Simulation summary

Compound	Space group	Case	Functional	Result
SbAt₃	R3̄, No. 148	ultrathin sheet, 1 monolayer	optB88-vdW	cleavage energy 0.25 J/m2
CaZrIr2	P4/mmm	neutral Zr-on-Ir antisite, 32-atom cell	DFT-LDA	density of states within about 0.4 eV of the Fermi level 0.530 states/eV per atom
Pd₁₂CuIn₃	P4/mmm, No. 123	Hg on the In site (site 1 of 2), site fraction 1/6	HSE06 hybrid DFT	substitution energy 1.38 eV
(110) TiPd surface	P4/mmm, No. 123	d_slab = 15.8 Å	r2SCAN meta-GGA	surface energy 2.01 J/m2